compound	symmetry	system	functional	remark	result
In2BiSbSe4	P2/m	biaxial ε∥ = -0.8%, (001) plane	DFT-r2SCAN	-	softest optical mode frequency at q = 0 (negative if unstable) -42.81 1/cm
BaAu2GeTe4	I222	-	DFT-HSE06	-	electron effective mass m* 0.33 m₀
NaLiAg2HfS4	P-42m	-	DFT-HSE06	-	calculated band gap Eg 2.79 eV
TiGeO4	P2/c	-	DFT-r2SCAN	without LO-TO splitting	ω_max(Γ) 808 1/cm
MoAl	Pmma	-	DFT-PBEsol	without LO-TO splitting	ω_max(Γ) 365 1/cm
NaLiSeO4	I-4	-	DFT-PBEsol	-	bulk modulus K 33 GPa
LaCuGa2Al	I-4m2	-	PET-OMat-S (machine-learned potential)	-	formation enthalpy -0.53 eV per atom
rock-salt calcium selenide	Fm-3m	-	DFT (LDA)	-	cell volume per atom 24.4 Å^3/atom